When orthorhombic Zr2PbCdS6 (space group No. 25) is calculated with DFT (PBEsol), the density ρ is 4.503 g/cm^3, the ⟨dNN⟩ is 2.495 Å, the lattice constant a is 4.978 Å, the b lattice parameter is 10.01 Å, the unit-cell edge length c is 5.139 Å and the average of the 4 shortest interatomic distances from the Cd site is 2.586 Å.

When hexagonal CrNbSi (space group No. 189) (-0.8% [11-20] uniaxial strain) is calculated with PET-OMat-S (machine-learned potential), the E_strain is 0.818 meV per atom and the uniaxial tensile stress (negative in compression) is -2.303 GPa.